Simulation summary

crystal  space group  system  theory  remark  result
ScZr2NbC4  P-1, No. 2  -  HSE06  doubtful: it includes the strain energy of another functional's geometry  formation energy -0.86 eV per atom
V3Cr2  R-3m, No. 166  in the V3Mo2 lattice  BEEF-vdW  -  density of states within about 0.2 eV of the Fermi level 1.272 states/eV per atom